Simulation summary

Within rev-vdW-DF2, Bi_3/α-Al₂O₃(0001) (clean surface) (putative global minimum, unreacted with the surface) (remark: the same calculation in r2SCAN+rVV10 missed its lab check; the flat form isn't level) is found to have an energy released per atom when isolated adatoms aggregate into the cluster (positive if exothermic) of 1.23 eV, an energy required to detach a single atom from the cluster onto the bare surface as an isolated adatom of 1.73 eV and a cohesive energy per atom of the adsorbed cluster, including its bonding to the surface, vs. free atoms (positive = bound) of 2.33 eV.
a 6-atom W nanocluster on the CH₃-capped Si(111) surface, one CH₃ per top Si atom (putative global minimum, unreacted with the surface) was studied in r²SCAN+rVV10 (remark: this method missed its lab check; rests on an intact structure that is metastable against reacting with the surface), where its energy released per atom when isolated adatoms aggregate into the cluster (positive if exothermic) equals 4.18 eV, its energy required to detach a single atom from the cluster onto the bare surface as an isolated adatom equals 5.86 eV, its splitting energy into 4-atom + 2-atom adsorbed clusters equals 8.04 eV and its splitting energy into 3-atom + 3-atom adsorbed clusters equals 8.90 eV.
Within GGA-PBEsol, an adsorbed platinum cluster of 5 atoms on single-layer MoS₂ (putative global minimum, unreacted with the surface) (remark: the same calculation in r2SCAN+rVV10 missed its lab check) is found to have an energy released per atom when isolated adatoms aggregate into the cluster (positive if exothermic) of 0.78 eV, an energy required to detach a single atom from the cluster onto the bare surface as an isolated adatom of 1.08 eV, an energy per atom relative to the bulk metal of 2.02 eV and a splitting energy into 3-atom + 2-atom adsorbed clusters of 2.45 eV.
a supported Ir4 cluster on low-cristobalite SiO₂(101) covered with OSiMe3 at 2.4 groups/nm² and OH at 2.4 groups/nm² (putative global minimum, unreacted with the surface) was studied in rev-vdW-DF2 (remark: the same calculation in r2SCAN+rVV10 missed its lab check; may include a change of the surface itself; an atom lies within the surface; rests on an intact structure that is metastable against reacting with the surface; the flat form isn't level), where its energy released per atom when isolated adatoms aggregate into the cluster (positive if exothermic) equals 2.16 eV, its energy required to detach a single atom from the cluster onto the bare surface as an isolated adatom equals 3.09 eV, its energy per atom relative to the bulk metal equals 3.59 eV, its cohesive energy per atom of the adsorbed cluster, including its bonding to the surface, vs. free atoms (positive = bound) equals 4.12 eV and its splitting energy into 2-atom + 2-atom adsorbed clusters equals 4.37 eV.
a 3-atom Ti cluster on Cu(100) (lowest form found, unreacted with the surface) was studied in GGA-PBEsol (remark: the same calculation in r2SCAN+rVV10 missed its lab check), where its energy released per atom when isolated adatoms aggregate into the cluster (positive if exothermic) equals 0.69 eV, its energy required to detach a single atom from the cluster onto the bare surface as an isolated adatom equals 1.16 eV, its energy per atom relative to the bulk metal equals 1.00 eV and its cohesive energy per atom of the adsorbed cluster, including its bonding to the surface, vs. free atoms (positive = bound) equals 4.82 eV.
Within GGA-PBEsol, Au4 cluster on Ti(0001) (putative global minimum, unreacted with the surface) (remark: the same calculation in r2SCAN+rVV10 missed its lab check; the program warned about an electronic state; the slab's magnetism may be an artefact) is found to have an energy released per atom when isolated adatoms aggregate into the cluster (positive if exothermic) of -0.02 eV, an energy required to detach a single atom from the cluster onto the bare surface as an isolated adatom of -0.03 eV, an energy per atom relative to the bulk metal of -0.94 eV, a cohesive energy per atom of the adsorbed cluster, including its bonding to the surface, vs. free atoms (positive = bound) of 4.68 eV and a splitting energy into 2-atom + 2-atom adsorbed clusters of 0.03 eV.
a 5-atom Zn cluster on bare TiN(111), ending in Ti (lowest form found, unreacted with the surface) was studied in GGA-PBEsol (remark: the same calculation in r2SCAN+rVV10 missed its lab check; includes a change of the slab's own moment; a larger cell may hold a lower, longer shape; the slab's magnetism may be an artefact), where its energy released per atom when isolated adatoms aggregate into the cluster (positive if exothermic) equals 0.21 eV, its energy per atom relative to the bulk metal equals -0.50 eV, its cohesive energy per atom of the adsorbed cluster, including its bonding to the surface, vs. free atoms (positive = bound) equals 2.09 eV and its splitting energy into 3-atom + 2-atom adsorbed clusters equals 0.55 eV.
Within RPBE, Rh_6 cluster on the clean Ta-terminated θ-TaN(0001) surface (putative global minimum, unreacted with the surface) (remark: the same calculation in r2SCAN+rVV10 missed its lab check; a larger cell may hold a lower, longer shape) is found to have an energy released per atom when isolated adatoms aggregate into the cluster (positive if exothermic) of -0.18 eV, an energy required to detach a single atom from the cluster onto the bare surface as an isolated adatom of -0.45 eV, an energy per atom relative to the bulk metal of -1.03 eV, a cohesive energy per atom of the adsorbed cluster, including its bonding to the surface, vs. free atoms (positive = bound) of 6.02 eV, a splitting energy into 4-atom + 2-atom adsorbed clusters of -0.35 eV and a splitting energy into 3-atom + 3-atom adsorbed clusters of -0.43 eV.
Ag_5/WC(0001)-W (clean surface, W-terminated) (putative global minimum, unreacted with the surface) was studied in GGA-PBEsol (remark: the same calculation in r2SCAN+rVV10 missed its lab check), where its energy released per atom when isolated adatoms aggregate into the cluster (positive if exothermic) equals 0.12 eV, its energy per atom relative to the bulk metal equals -0.06 eV, its cohesive energy per atom of the adsorbed cluster, including its bonding to the surface, vs. free atoms (positive = bound) equals 3.15 eV and its splitting energy into 3-atom + 2-atom adsorbed clusters equals 0.47 eV.
Within GGA-PBEsol, a 2-atom Ag cluster on monolayer h-BN (lowest form found, unreacted with the surface) (remark: the same calculation in r2SCAN+rVV10 missed its lab check; a cluster changed between flat and heaped in this method) is found to have an energy released per atom when isolated adatoms aggregate into the cluster (positive if exothermic) of 1.06 eV, an energy required to detach a single atom from the cluster onto the bare surface as an isolated adatom of 2.11 eV, an energy per atom relative to the bulk metal of 1.90 eV and a cohesive energy per atom of the adsorbed cluster, including its bonding to the surface, vs. free atoms (positive = bound) of 1.18 eV.
Within RPBE, a 5-atom In cluster on W(110) (lowest form found, unreacted with the surface) (remark: the same calculation in r2SCAN+rVV10 missed its lab check) is found to have an energy released per atom when isolated adatoms aggregate into the cluster (positive if exothermic) of 0.15 eV, an energy required to detach a single atom from the cluster onto the bare surface as an isolated adatom of 0.20 eV, a cohesive energy per atom of the adsorbed cluster, including its bonding to the surface, vs. free atoms (positive = bound) of 2.70 eV and a splitting energy into 3-atom + 2-atom adsorbed clusters of 0.32 eV.
Ti4 cluster on Ta(110) (putative global minimum, unreacted with the surface) was studied in RPBE (remark: the same calculation in r2SCAN+rVV10 missed its lab check), where its energy released per atom when isolated adatoms aggregate into the cluster (positive if exothermic) equals 0.35 eV, its energy required to detach a single atom from the cluster onto the bare surface as an isolated adatom equals 0.51 eV, its energy per atom relative to the bulk metal equals 0.03 eV, its cohesive energy per atom of the adsorbed cluster, including its bonding to the surface, vs. free atoms (positive = bound) equals 4.78 eV and its splitting energy into 2-atom + 2-atom adsorbed clusters equals 0.75 eV.
a 6-atom Au cluster on Ru(0001), with a full layer of H in fcc hollows (putative global minimum, unreacted with the surface) was studied in GGA-PBEsol (remark: the same calculation in r2SCAN+rVV10 missed its lab check; a larger cell may hold a lower, longer shape; rests on an intact structure that is metastable against reacting with the surface), where its energy released per atom when isolated adatoms aggregate into the cluster (positive if exothermic) equals 0.66 eV, its energy required to detach a single atom from the cluster onto the bare surface as an isolated adatom equals 0.79 eV, its energy per atom relative to the bulk metal equals 0.80 eV, its cohesive energy per atom of the adsorbed cluster, including its bonding to the surface, vs. free atoms (positive = bound) equals 2.93 eV, its splitting energy into 4-atom + 2-atom adsorbed clusters equals 1.23 eV and its splitting energy into 3-atom + 3-atom adsorbed clusters equals 0.66 eV.
Within r²SCAN+rVV10, Co3 cluster on Rh(111) (putative global minimum, unreacted with the surface) (remark: this method missed its lab check; the slab's magnetism may be an artefact) is found to have an energy released per atom when isolated adatoms aggregate into the cluster (positive if exothermic) of 0.34 eV, an energy required to detach a single atom from the cluster onto the bare surface as an isolated adatom of 0.75 eV and a cohesive energy per atom of the adsorbed cluster, including its bonding to the surface, vs. free atoms (positive = bound) of 4.16 eV.
Within RPBE, Al2 cluster adsorbed on clean ZrN(100) (putative global minimum, unreacted with the surface) (remark: the same calculation in r2SCAN+rVV10 missed its lab check) is found to have an energy released per atom when isolated adatoms aggregate into the cluster (positive if exothermic) of 0.25 eV, an energy required to detach a single atom from the cluster onto the bare surface as an isolated adatom of 0.49 eV, an energy per atom relative to the bulk metal of 0.22 eV and a cohesive energy per atom of the adsorbed cluster, including its bonding to the surface, vs. free atoms (positive = bound) of 2.94 eV.
Within GGA-PBEsol, Cu4 cluster adsorbed on clean AlN(10-10) (putative global minimum, unreacted with the surface) (remark: the same calculation in r2SCAN+rVV10 missed its lab check; the flat form isn't level) is found to have an energy released per atom when isolated adatoms aggregate into the cluster (positive if exothermic) of 0.72 eV, an energy required to detach a single atom from the cluster onto the bare surface as an isolated adatom of 0.85 eV, an energy per atom relative to the bulk metal of 0.96 eV, a cohesive energy per atom of the adsorbed cluster, including its bonding to the surface, vs. free atoms (positive = bound) of 3.11 eV and a splitting energy into 2-atom + 2-atom adsorbed clusters of 0.90 eV.
Within r²SCAN+rVV10, an adsorbed Ir3 cluster on fully H-capped 4H-SiC(0001) (one Si–H bond per top-layer Si) (best structure found, including reacted configurations) (remark: this method missed its lab check; it reacts with the surface, and a lower structure may well be missing) is found to have an energy released per atom when isolated adatoms aggregate into the cluster (positive if exothermic) of 0.83 eV, an energy per atom relative to the bulk metal of 2.00 eV and a cohesive energy per atom of the adsorbed cluster, including its bonding to the surface, vs. free atoms (positive = bound) of 5.58 eV.